At the PBE level, AgCl$_{2}$Li(10$\bar{1}$0) surface (R$\bar{3}$m) (8.6 Å film) shows an electron affinity of 3.9 eV.